formula	symmetry	case	theory	remark	result
YCo2Si2	I4/mmm	r2SCAN structure	HSE06 + Boltzmann transport with a constant relaxation time	the same calculation in r2SCAN missed its lab check on Hall coefficients for a constant mean free path; a component's sign depends on the scattering that is assumed	ordinary Hall effect (OHE) coefficient in a weak a-axis magnetic field at 295 K (negative for electrons) 4.15 ×10⁻¹⁰ m³/C; ordinary Hall resistivity per unit field ρ<sub>H</sub>/B at 295 K for weak B along c (negative for electron-like conduction) 2.40 ×10⁻¹⁰ m³/C; directional mean of the ordinary Hall coefficient for ω<sub>cτ</sub> ≪ 1 at 295 K (R<sub>H</sub> < 0 for electrons) 3.57 ×10⁻¹⁰ m³/C
ZrNi<sub>4</sub>P<sub>2</sub>	P4<sub>2</sub>/mnm	crystal structure from r2SCAN	HSE06 + Boltzmann transport with a constant mean free path	the same calculation in r2SCAN missed its lab check	ordinary Hall effect (OHE) coefficient in a weak a-axis magnetic field at 295 K (negative for electrons) 0.884 ×10⁻¹⁰ m³/C; ordinary Hall resistivity per unit field ρ<sub>H</sub>/B at 295 K for weak B along c (negative for electron-like conduction) 2.34 ×10⁻¹⁰ m³/C; directional mean of the ordinary Hall coefficient for ω<sub>cτ</sub> ≪ 1 at 295 K (R<sub>H</sub> < 0 for electrons) 1.37 ×10⁻¹⁰ m³/C
YIr3B2	P6/mmm	r2SCAN structure	r²SCAN + Boltzmann transport with a constant mean free path	this method missed its lab check; the bands' parts of the mean Hall coefficient nearly cancel, so unequal scattering could change even its sign; so anisotropic that a polycrystal's value can lie far from the mean	ordinary Hall effect (OHE) coefficient in a weak a-axis magnetic field at 295 K (negative for electrons) 1.48 ×10⁻¹⁰ m³/C; ordinary Hall resistivity per unit field ρ<sub>H</sub>/B at 295 K for weak B along c (negative for electron-like conduction) -4.26 ×10⁻¹⁰ m³/C; directional mean of the ordinary Hall coefficient for ω<sub>cτ</sub> ≪ 1 at 295 K (R<sub>H</sub> < 0 for electrons) -0.434 ×10⁻¹⁰ m³/C
MnP-type rhodium monoarsenide	-	r2SCAN cell and atomic positions, with c > a > b	r²SCAN with spin–orbit coupling + Boltzmann transport with a constant relaxation time	the same calculation in r2SCAN missed its lab check on Hall coefficients for a constant mean free path; the mean Hall coefficient's sign depends on the scattering that is assumed	ordinary Hall effect (OHE) coefficient in a weak a-axis magnetic field at 295 K (negative for electrons) 3.61 ×10⁻¹⁰ m³/C; low-field Hall coefficient R<sub>0</sub> for H ∥ b at T = 295 K 0.275 ×10⁻¹⁰ m³/C; ordinary Hall resistivity per unit field ρ<sub>H</sub>/B at 295 K for weak B along c (negative for electron-like conduction) 8.33 ×10⁻¹⁰ m³/C; directional mean of the ordinary Hall coefficient for ω<sub>cτ</sub> ≪ 1 at 295 K (R<sub>H</sub> < 0 for electrons) 4.07 ×10⁻¹⁰ m³/C
NiB	Cmcm	r2SCAN structure, axes a < c < b	r²SCAN + Boltzmann transport with a constant mean free path	this method missed its lab check	ordinary Hall effect (OHE) coefficient in a weak a-axis magnetic field at 295 K (negative for electrons) 0.815 ×10⁻¹⁰ m³/C; low-field Hall coefficient R<sub>0</sub> for H ∥ b at T = 295 K 3.02 ×10⁻¹⁰ m³/C; ordinary Hall resistivity per unit field ρ<sub>H</sub>/B at 295 K for weak B along c (negative for electron-like conduction) 0.751 ×10⁻¹⁰ m³/C; directional mean of the ordinary Hall coefficient for ω<sub>cτ</sub> ≪ 1 at 295 K (R<sub>H</sub> < 0 for electrons) 1.53 ×10⁻¹⁰ m³/C
fluorite-type PtSn2	Fm-3m	r2SCAN structure	HSE06 + Boltzmann transport with a constant relaxation time	the same calculation in r2SCAN missed its lab check on Hall coefficients for a constant mean free path; the mean Hall coefficient's sign depends on the scattering that is assumed	ordinary R<sub>H</sub> at 295 K (low-field limit, negative if electron-like) 0.826 ×10⁻¹⁰ m³/C
half-Heusler MgPdSb	F-43m	crystal structure from r2SCAN	r²SCAN + Boltzmann transport with a constant relaxation time	this method missed its lab check on Hall coefficients for a constant mean free path	ordinary R<sub>H</sub> at 295 K (low-field limit, negative if electron-like) 1.71 ×10⁻¹⁰ m³/C
La<sub>3</sub>TiSb<sub>5</sub>	P6<sub>3</sub>/mcm	crystal structure from r2SCAN	r²SCAN + Boltzmann transport with a constant relaxation time	this method missed its lab check on Hall coefficients for a constant mean free path; without dispersion, so weakly bound layers or chains may lie too far apart; the mean Hall coefficient's sign depends on the scattering that is assumed; so anisotropic that a polycrystal's value can lie far from the mean	ordinary Hall effect (OHE) coefficient in a weak a-axis magnetic field at 295 K (negative for electrons) 9.70 ×10⁻¹⁰ m³/C; ordinary Hall resistivity per unit field ρ<sub>H</sub>/B at 295 K for weak B along c (negative for electron-like conduction) -1.90 ×10⁻¹⁰ m³/C; directional mean of the ordinary Hall coefficient for ω<sub>cτ</sub> ≪ 1 at 295 K (R<sub>H</sub> < 0 for electrons) 5.84 ×10⁻¹⁰ m³/C
inverse perovskite Ba<sub>3</sub>PbO	-	crystal structure from r2SCAN	PBEsol + Boltzmann transport with a constant relaxation time	the same calculation in r2SCAN missed its lab check on Hall coefficients for a constant mean free path; without dispersion, so weakly bound layers or chains may lie too far apart; its Fermi surface is small, so slight doping could change this greatly; it has a gap, or nearly one, in some functional, so may be no metal; the mean Hall coefficient's sign depends on the scattering that is assumed; may not be converged	ordinary R<sub>H</sub> at 295 K (low-field limit, negative if electron-like) -167 ×10⁻¹⁰ m³/C
Y<sub>2</sub>Ni<sub>2</sub>In	P4/mbm	crystal structure from r2SCAN	r²SCAN + Boltzmann transport with a constant mean free path	this method missed its lab check; a component's sign depends on the scattering that is assumed; the bands' parts of the mean Hall coefficient nearly cancel, so unequal scattering could change even its sign	ordinary Hall effect (OHE) coefficient in a weak a-axis magnetic field at 295 K (negative for electrons) 0.698 ×10⁻¹⁰ m³/C; ordinary Hall resistivity per unit field ρ<sub>H</sub>/B at 295 K for weak B along c (negative for electron-like conduction) -3.30 ×10⁻¹⁰ m³/C; directional mean of the ordinary Hall coefficient for ω<sub>cτ</sub> ≪ 1 at 295 K (R<sub>H</sub> < 0 for electrons) -0.634 ×10⁻¹⁰ m³/C
Na2Ca2Ta3O10	I4/mmm	r2SCAN structure	r²SCAN + Boltzmann transport with a constant relaxation time	this method missed its lab check on Hall coefficients for a constant mean free path; the mean Hall coefficient's sign depends on the scattering that is assumed; may not be converged; so anisotropic that a polycrystal's value can lie far from the mean; numerically unsure, as it hardly conducts in one direction	ordinary Hall effect (OHE) coefficient in a weak a-axis magnetic field at 295 K (negative for electrons) 9.28 ×10⁻¹⁰ m³/C; ordinary Hall resistivity per unit field ρ<sub>H</sub>/B at 295 K for weak B along c (negative for electron-like conduction) -14.4 ×10⁻¹⁰ m³/C; directional mean of the ordinary Hall coefficient for ω<sub>cτ</sub> ≪ 1 at 295 K (R<sub>H</sub> < 0 for electrons) 1.39 ×10⁻¹⁰ m³/C
sodium thallide	Cmcm	structure relaxed with r2SCAN, axes chosen so that a > b > c	LAK + Boltzmann transport with a constant mean free path	the same calculation in r2SCAN missed its lab check; a component's sign depends on the scattering that is assumed; so anisotropic that a polycrystal's value can lie far from the mean	ordinary Hall effect (OHE) coefficient in a weak a-axis magnetic field at 295 K (negative for electrons) 1.64 ×10⁻¹⁰ m³/C; low-field Hall coefficient R<sub>0</sub> for H ∥ b at T = 295 K -4.58 ×10⁻¹⁰ m³/C; ordinary Hall resistivity per unit field ρ<sub>H</sub>/B at 295 K for weak B along c (negative for electron-like conduction) 1.43 ×10⁻¹⁰ m³/C; directional mean of the ordinary Hall coefficient for ω<sub>cτ</sub> ≪ 1 at 295 K (R<sub>H</sub> < 0 for electrons) -0.505 ×10⁻¹⁰ m³/C
Y2Cu2In	P4/mbm	r2SCAN structure	LAK + Boltzmann transport with a constant relaxation time	the same calculation in r2SCAN missed its lab check on Hall coefficients for a constant mean free path	ordinary Hall effect (OHE) coefficient in a weak a-axis magnetic field at 295 K (negative for electrons) 2.05 ×10⁻¹⁰ m³/C; ordinary Hall resistivity per unit field ρ<sub>H</sub>/B at 295 K for weak B along c (negative for electron-like conduction) 4.16 ×10⁻¹⁰ m³/C; directional mean of the ordinary Hall coefficient for ω<sub>cτ</sub> ≪ 1 at 295 K (R<sub>H</sub> < 0 for electrons) 2.75 ×10⁻¹⁰ m³/C
Nb<sub>7</sub>As<sub>4</sub>	C2/m	r²SCAN geometry, b < c < a setting	PBEsol + Boltzmann transport with a constant mean free path	the same calculation in r2SCAN missed its lab check; a component's sign depends on the scattering that is assumed	directional mean of the ordinary Hall coefficient for ω<sub>cτ</sub> ≪ 1 at 295 K (R<sub>H</sub> < 0 for electrons) -0.903 ×10⁻¹⁰ m³/C
Y<sub>2</sub>Ni<sub>12</sub>P<sub>7</sub>	P-6	crystal structure from r2SCAN	HSE06 + Boltzmann transport with a constant mean free path	the same calculation in r2SCAN missed its lab check; so anisotropic that a polycrystal's value can lie far from the mean	ordinary Hall effect (OHE) coefficient in a weak a-axis magnetic field at 295 K (negative for electrons) 4.23 ×10⁻¹⁰ m³/C; ordinary Hall resistivity per unit field ρ<sub>H</sub>/B at 295 K for weak B along c (negative for electron-like conduction) -2.67 ×10⁻¹⁰ m³/C; directional mean of the ordinary Hall coefficient for ω<sub>cτ</sub> ≪ 1 at 295 K (R<sub>H</sub> < 0 for electrons) 1.93 ×10⁻¹⁰ m³/C
epsilon-hafnium dihydride	I4/mmm	crystal structure from r2SCAN	HSE06 + Boltzmann transport with a constant relaxation time	the same calculation in r2SCAN missed its lab check on Hall coefficients for a constant mean free path	ordinary Hall effect (OHE) coefficient in a weak a-axis magnetic field at 295 K (negative for electrons) -5.75 ×10⁻¹⁰ m³/C; ordinary Hall resistivity per unit field ρ<sub>H</sub>/B at 295 K for weak B along c (negative for electron-like conduction) -11.3 ×10⁻¹⁰ m³/C; directional mean of the ordinary Hall coefficient for ω<sub>cτ</sub> ≪ 1 at 295 K (R<sub>H</sub> < 0 for electrons) -7.61 ×10⁻¹⁰ m³/C
YRhSi	Pnma	r2SCAN structure, axes b < a < c	PBEsol + Boltzmann transport with a constant relaxation time	the same calculation in r2SCAN missed its lab check on Hall coefficients for a constant mean free path	ordinary Hall effect (OHE) coefficient in a weak a-axis magnetic field at 295 K (negative for electrons) 0.918 ×10⁻¹⁰ m³/C; low-field Hall coefficient R<sub>0</sub> for H ∥ b at T = 295 K 1.62 ×10⁻¹⁰ m³/C; ordinary Hall resistivity per unit field ρ<sub>H</sub>/B at 295 K for weak B along c (negative for electron-like conduction) -3.21 ×10⁻¹⁰ m³/C; directional mean of the ordinary Hall coefficient for ω<sub>cτ</sub> ≪ 1 at 295 K (R<sub>H</sub> < 0 for electrons) -0.222 ×10⁻¹⁰ m³/C
L12 ScGa<sub>3</sub>	-	crystal structure from r2SCAN	r²SCAN with spin–orbit coupling + Boltzmann transport with a constant relaxation time	the same calculation in r2SCAN missed its lab check on Hall coefficients for a constant mean free path	ordinary R<sub>H</sub> at 295 K (low-field limit, negative if electron-like) -2.94 ×10⁻¹⁰ m³/C
purple gold (AuAl<sub>2</sub>)	-	crystal structure from r2SCAN	HSE06 + Boltzmann transport with a constant relaxation time	the same calculation in r2SCAN missed its lab check on Hall coefficients for a constant mean free path	ordinary R<sub>H</sub> at 295 K (low-field limit, negative if electron-like) 1.54 ×10⁻¹⁰ m³/C
La<sub>2</sub>Ni<sub>5</sub>B<sub>4</sub>	C2/m	r²SCAN geometry, b < c < a setting	LAK + Boltzmann transport with a constant relaxation time	the same calculation in r2SCAN missed its lab check on Hall coefficients for a constant mean free path; so anisotropic that a polycrystal's value can lie far from the mean	directional mean of the ordinary Hall coefficient for ω<sub>cτ</sub> ≪ 1 at 295 K (R<sub>H</sub> < 0 for electrons) -0.698 ×10⁻¹⁰ m³/C
Hg	P6/mmm	r2SCAN structure	HSE06 + Boltzmann transport with a constant relaxation time	the same calculation in r2SCAN missed its lab check on Hall coefficients for a constant mean free path; the lattice has imaginary phonons at 295 K in one or more functionals	ordinary Hall effect (OHE) coefficient in a weak a-axis magnetic field at 295 K (negative for electrons) -5.62 ×10⁻¹⁰ m³/C; ordinary Hall resistivity per unit field ρ<sub>H</sub>/B at 295 K for weak B along c (negative for electron-like conduction) -5.42 ×10⁻¹⁰ m³/C; directional mean of the ordinary Hall coefficient for ω<sub>cτ</sub> ≪ 1 at 295 K (R<sub>H</sub> < 0 for electrons) -5.55 ×10⁻¹⁰ m³/C
SrAu2In2	Pnma	r2SCAN structure, axes b < a < c	r²SCAN + Boltzmann transport with a constant relaxation time	this method missed its lab check on Hall coefficients for a constant mean free path	ordinary Hall effect (OHE) coefficient in a weak a-axis magnetic field at 295 K (negative for electrons) 1.74 ×10⁻¹⁰ m³/C; low-field Hall coefficient R<sub>0</sub> for H ∥ b at T = 295 K 2.45 ×10⁻¹⁰ m³/C; ordinary Hall resistivity per unit field ρ<sub>H</sub>/B at 295 K for weak B along c (negative for electron-like conduction) 3.24 ×10⁻¹⁰ m³/C; directional mean of the ordinary Hall coefficient for ω<sub>cτ</sub> ≪ 1 at 295 K (R<sub>H</sub> < 0 for electrons) 2.48 ×10⁻¹⁰ m³/C
Lu<sub>5</sub>Si<sub>3</sub>	P6<sub>3</sub>/mcm	crystal structure from r2SCAN	r²SCAN + Boltzmann transport with a constant mean free path	this method missed its lab check	ordinary Hall effect (OHE) coefficient in a weak a-axis magnetic field at 295 K (negative for electrons) -5.27 ×10⁻¹⁰ m³/C; ordinary Hall resistivity per unit field ρ<sub>H</sub>/B at 295 K for weak B along c (negative for electron-like conduction) -26.8 ×10⁻¹⁰ m³/C; directional mean of the ordinary Hall coefficient for ω<sub>cτ</sub> ≪ 1 at 295 K (R<sub>H</sub> < 0 for electrons) -12.5 ×10⁻¹⁰ m³/C
LiCu2Sn	P63/mmc	r2SCAN structure	r²SCAN with spin–orbit coupling + Boltzmann transport with a constant mean free path	the same calculation in r2SCAN missed its lab check	ordinary Hall effect (OHE) coefficient in a weak a-axis magnetic field at 295 K (negative for electrons) 2.11 ×10⁻¹⁰ m³/C; ordinary Hall resistivity per unit field ρ<sub>H</sub>/B at 295 K for weak B along c (negative for electron-like conduction) 3.23 ×10⁻¹⁰ m³/C; directional mean of the ordinary Hall coefficient for ω<sub>cτ</sub> ≪ 1 at 295 K (R<sub>H</sub> < 0 for electrons) 2.48 ×10⁻¹⁰ m³/C